DFT results

Within r²SCAN+rVV10, CsIn₂Bi₂ [No. 139] is found to have a permittivity at 633 nm (ε1) of 7.5 and a permittivity at 633 nm (ε2) of 17.